Pt-Au-Al compound Pt<sub>2</sub>AuAl (P4/mmm, #123)
functional: EAM (force field)
remark: doubtful: it relaxed to a cell whose proportions differ from the given one's by over 8%
bulk elastic modulus: 206 GPa

SrCd2As2 (P-3m1), -0.8% uniaxial strain along [0001]
functional: SevenNet-0 (machine-learned potential)
lowest q = 0 optical phonon frequency ν<sub>opt</sub> (minus sign if imaginary): 51.01 cm-1

iron oxide FeO<sub>4</sub> (C2/c, #15), at 1.5 gigapascals
functional: r2SCAN+D3(BJ)
E<sub>onset</sub> (α = 10 μm⁻¹): 1.204 eV
R(589 nm): 39.61 %
index of refraction at 589 nm: 2.420
optical extinction coefficient at a wavelength of 589 nm: 2.082
index of refraction at 193 nm: 1.226
optical extinction coefficient at a wavelength of 193 nm: 2.353

strontium calcium bismuth oxide SrCaBi<sub>4</sub>O<sub>8</sub> (Cm, #8)
functional: HSE06+D3(BJ)
E<sub>onset</sub> (α = 10 μm⁻¹): 4.102 eV
R(589 nm): 14.52 %
index of refraction at 589 nm: 2.231
optical extinction coefficient at a wavelength of 589 nm: 0.000
index of refraction at 193 nm: 2.239
optical extinction coefficient at a wavelength of 193 nm: 1.191

lanthanum copper fluoride LaCuF<sub>6</sub> (R-3, #148)
functional: optB88-vdW+U+SOC
largest single-site spin moment (m<sub>max</sub>): 1.156 μ_B
highest atom-resolved orbital moment m<sub>L</sub> in absolute value: 0.106 μ_B

hafnium indium carbide Hf<sub>2</sub>In<sub>2</sub>C (R-3m, #166), +3% (0001) biaxial strain, out-of-plane dimension fixed
functional: HSE06
average DOS within approximately ±0.2 eV of the Fermi level: 0.287 states/eV per atom
strain energy: 28.37 meV/atom
mean in-plane stress (negative in compression): 7.287 GPa

beta-TaLi<sub>3</sub>O<sub>4</sub>
functional: r2SCAN
remark: doubtful: the cell isn't fully relaxed
hole effective mass (harmonic mean over directions): 1.870 m_0

HgCu<sub>2</sub>SiS<sub>2</sub>TeSe (P1, #1)
functional: PET-OMAD-S (machine-learned potential)
cell volume per atom: 21.5 Å³ per atom

lead zirconium oxide PbZrO<sub>3</sub> (Amm2, #38), [001] axis strained by +1.5%, remaining dimensions unchanged
functional: HSE06
mean nearest-neighbour distance: 2.091 angstrom
shortest Zr–neighbor distance in the first coordination shell: 2.012 angstrom
distance from Zr to its farthest first-shell neighbor: 2.250 angstrom

Ag9Zn (P4/m)
functional: SevenNet-0 (machine-learned potential)
ΔH<sub>f</sub>: -0.01 eV atom⁻¹

scandium indium carbide ScIn<sub>3</sub>C<sub>3</sub> (P6<sub>3</sub>/mmc, #194)
functional: PBEsol
calculated band gap E<sub>g</sub>: 0.43 eV

KGaPbS4 (I-4)
functional: PBEsol+D3(BJ)
modulus of rigidity (Hill average): 9.09 GPa
E<sub>Hill</sub>: 23.60 GPa
stiffness matrix element C11: 41.04 GPa
stiffness matrix element C12: 11.92 GPa
stiffness matrix element C13: 12.80 GPa